First-principles data

| crystal | space group | system | method | result | experiment |
|---|---|---|---|---|---|
| Al2B2N3As | Cm | - | DFT-PBEsol | electronic DOS in a window of about ±0.2 eV centered on the Fermi energy 0.142 states/eV per atom | - |
| A15 trichromium silicide | - | under biaxial strain of -1% in the (110) plane | DFT-r2SCAN | calculated band gap Eg 0.0 eV | unstrained Cr3Si (A15, Pm-3n): band gap = 0 eV (metallic, no gap) |
| PtNi3Al4 | P4/mmm | - | DFT-PBE | electronic DOS in a window of about ±0.2 eV centered on the Fermi energy 0.394 states/eV per atom | - |
| AlIn2Ga3As6 | P31m | - | DFT-HSE06 | calculated smallest valence-to-conduction band gap at the same k-point 0.922 eV | - |